DFT results

Compound, Space group, Theory, Remark, Result
CsKMgSe2, No. 115, r²SCAN, -, E_form -1.03 eV/atom
CrNbPb, No. 189, GGA-PBEsol, -, theoretical energy gap 0.00 eV
Ni5Au3, I4/mmm, EAM (force field), without LO-TO splitting, highest-frequency Γ mode without LO–TO splitting 225 cm-1
HfOs, Pm-3m, GGA-PBEsol, -, density of electronic states g(E) within roughly 0.2 eV on either side of the Fermi level 0.144 states/eV per atom; Hill-averaged shear modulus GH 126.8 GPa; Young's modulus (Voigt–Reuss–Hill average) 324.6 GPa; elastic constant C11 444.3 GPa; elastic constant C12 146.2 GPa; elastic constant C44 113.8 GPa